Computed values

Task: estimate the RPBE result for an isolated Sb adatom on Fe(100).
Answer: adatom–Fe bond length (shortest) at the lowest-barrier diffusion transition state 2.54 Å, height above the topmost atom of the clean surface at the saddle point of the lowest-barrier hop 2.16 Å, q<sub>Bader</sub>(TS), lowest-barrier hop -0.29 e and abs(m<sub>s</sub>) of the adatom from Hirshfeld partitioning, saddle point of the lowest-barrier hop 0.22 μ_B

Q: What does HSE06 give for a zirconium-for-lanthanum substitution paired with a nitrogen-for-oxygen substitution in hexagonal La<sub>2</sub>O<sub>3</sub> [No. 164] (charge +1, spin 1/2, on the O site with 6 La at a mean 2.73 Å, about C1 symmetry, nucleus: O with 4 La at 2.36 to 2.50 Å, 4.87 Å from the atom with the most spin) (remark: this charge is never the stable one)?
A: The principal component of A(¹⁷O) with the smallest absolute value is -2.69 MHz, the intermediate-magnitude principal value of the ¹⁷O hyperfine tensor is -2.74 MHz, the ¹⁷O principal hyperfine coupling constant (largest in magnitude) is -8.99 MHz and the core-polarization contribution to the ¹⁷O isotropic hyperfine coupling constant is 1.70 MHz.

Task: estimate the rev-vdW-DF2 result for SiBrCl<sub>2</sub>(ads) → SiCl<sub>2</sub>(ads) + Br(ads) on clean Si-terminated ZrSi<sub>2</sub>(021), axes c < a < b.
Answer: d<sub>TS</sub>(Si-Br), breaking bond 2.88 Å, magnitude of the imaginary frequency at the transition state in the rigid-slab approximation 25 cm^-1, net atomic Bader charges summed over the adsorbate in the transition state -0.82 e and ZPE(TS) − ZPE(reactant state) -0.02 eV

Q: What does r²SCAN+rVV10//rev-vdW-DF2 give for the transfer of one chlorine atom from AlCl<sub>2</sub>* to the surface, leaving AlCl*, on P-modified CoAl(110) (Al/Co-terminated, 5.5 preadsorbed P/nm²) (0.91 nm² cell) (remark: this method puts whole depositions too far uphill; the energy of spin polarization is rev-vdW-DF2's; the program warned about an electronic state; the slab's lower magnetic state isn't used)?
A: The reaction energy relative to isolated adsorbed species, without coadsorbate interactions is 0.83 eV.

Task: estimate the r²SCAN ΔSCF on r²SCAN+rVV10 geometries result for a surface W atom (bonded to 10 W, and to 2 C of the adsorbate; 0.1 Å above the adsorbate-free surface's top heavy atom; one of 2 alike) beside intact adsorbed benzotriazole on bare W(110) (coverage 0.88 per nm²) (remark: its lab check passed, but had no case like this).
Answer: E<sub>B</sub>(W 4f7/2) (E<sub>F</sub> = 0, calibrated to one experimental line) 31.29 eV, tungsten 4f7/2 core-electron binding energy shift (ΔCEBE) from the same level in the substrate -0.10 eV, initial-state contribution to the W 4f7/2 core-level shift relative to the substrate peak 0.04 eV and final-state (screening) contribution to the W 4f7/2 binding energy shift from the substrate line -0.14 eV

Q: What does r2SCAN give for a lanthanum-for-platinum substitution in cubic PtAl<sub>2</sub> [No. 225] (rich limits set by the pure elements or spontaneous vacancies, ignoring other compounds) (remark: not checked against measurements)?
A: The heat of solution of bulk lanthanum at the Pt-rich limit is 3.71 eV and the heat of solution of bulk lanthanum at the Al-rich limit is 0.81 eV.

Task: estimate the vdW-DF2 result for DMATMS adsorption on bare TaC(100) (coverage 0.78 per nm², intact) (remark: the same calculation in r2SCAN+rVV10 missed its lab check).
Answer: adsorption energy (negative if bound) -0.75 eV

Q: What does r²SCAN+rVV10 give for the reaction Al-O + CH3OH → Al-OCH3 + H-O of one molecule with one Al-O bond in LaAlO<sub>3</sub> glass (at one 1.78 Å bond picked for a low transition state and for a low product, with the attacked Al bonded to 4 O, and the leaving O to 3 Al and 1 La at angles of 91°, 92° and 175° to the bond, with the molecule beside it, before it reacts) (remark: a learned potential made the glass)?
A: The net Bader charge of the aluminum atom under attack is 2.49 e, the Bader charge on the leaving O atom is -1.64 e, the q<sub>Bader</sub>(O of the molecule) is -1.28 e and the Bader charge on the transferred H atom is 0.65 e.

Task: estimate the rev-vdW-DF2 result for substitutional Nb at a site 3.0 Å below the Mo(100) surface.
Answer: height h of Nb above the top atoms of the bare surface -3.02 Å, off-centre displacement of the niobium atom 0.01 Å, shortest Nb–Mo distance 2.74 Å, QTAIM charge of Nb 0.61 e and maximum displacement of the host atoms 0.03 Å

Task: estimate the r²SCAN+rVV10 result for the reaction Si-O + CH3OH → Si-OCH3 + H-O of one molecule with one Si-O bond in low-k organosilicate glass (SiCOH) with a 1:3 CH3:Si ratio (Si<sub>30</sub>C<sub>10</sub>O<sub>55</sub>H<sub>30</sub> supercell) (at one 1.62 Å bond picked as typical, with the attacked Si bonded to 4 O, and the leaving O to 2 Si at an angle of 136° to the bond) (remark: this method missed its lab check on reaction energies; the glass is a bond-switching model).
Answer: reaction Gibbs energy at 25 °C and 1 bar partial pressure of each gas 1.30 eV, reaction Gibbs energy at 400 °C and 1 bar partial pressure of each gas 1.96 eV and reaction Gibbs energy at 900 °C and 1 bar partial pressure of each gas 2.81 eV

Q: What does binary-encounter-Bethe (BEB) theory on G0W0 levels//ωB97X-D3(BJ) give for gaseous Ge(OEt)3 (name: triethoxogermanium) (remark: this method missed its lab check)?
A: The maximum total electron-impact ionization cross section is 26.4 Å².

Task: estimate the RPBE//r²SCAN+rVV10 result for the etch step *Ti + *OH + HCl(g) → *Ti-Cl + H2O(g) (HCl turning OH into H2O) on hydroxylated anatase TiO<sub>2</sub>(001) with 4.7 μ1-OH per nm² (1.28 nm² cell) (remark: not checked against measurements).
Answer: E<sub>ads</sub> before reaction (negative = bound) -0.21 eV, ΔE<sub>r</sub> from isolated reactants to desorbed products 1.51 eV and reaction energy with products still adsorbed, relative to the separated reactants 0.33 eV